First-principles data

- rhombohedral Pd<sub>3</sub>NiSe<sub>6</sub> (space group R3, rhombohedral), Br<sub>Se</sub> (site 1 of 2), sublattice concentration 1/24: LDA (remark: doubtful: it includes the strain energy of another functional's geometry) ΔE<sub>sub</sub> -0.12 eV
- PbN₂S₂ (space group P2₁2₁2₁), selenium substituting for sulfur (Se(S)) (1-fold site), 1/16 substitution: r²SCAN (remark: doubtful: it includes the strain energy of another functional's geometry) ΔE<sub>sub</sub> 0.14 eV
- Mg5GaSn (space group P4/mmm), Al substituting for Ga, 1 in 8: vdW-DF2 (remark: doubtful: it includes the strain energy of another functional's geometry) ΔE<sub>sub</sub> 0.23 eV
- TiTa2NbC4 (space group P4/mmm), neutral Ta-on-Nb antisite, 32-atom cell: vdW-DF-cx density of electronic states g(E) within roughly 0.4 eV on either side of the Fermi level 0.320 states/eV per atom